DFT results

We ran ωB97M-V//r2SCAN+rVV10 on tetrakis(dimethylamido)hafnium adsorbed on a full inhibitor layer of butyltrihydroxysilane (bound by Si(nBu)(OH)3 + OH* → SiC4H11O3* + H2O; 4.2 per nm²) on amorphous HfO2 surface with an OH density of 6.7 nm⁻² (1.19 nm² cell) (remark: not checked against measurements; one patch of a glass that a learned potential made; the reference layer relaxed to a lower form) and found that its molecular adsorption energy, E(surface + molecule) − E(surface) − E(molecule) is -0.83 eV.
When tetrakis(dimethylamido)hafnium adsorbed on a full inhibitor layer of bis(dimethylamino)dimethylsilane (bound by SiMe2(NMe2)2 + H* → SiC4H12N* + C2H7N; 2.0 per nm²), less one molecule per cell, on OH-terminated a-MoO3 (4.1 OH/nm²) as a model for molybdenum native oxide (1.46 nm² cell) is calculated with r2SCAN+rVV10 (remark: not checked against measurements; one patch of a glass that a learned potential made), the molecular adsorption energy, E(surface + molecule) − E(surface) − E(molecule) is -2.11 eV.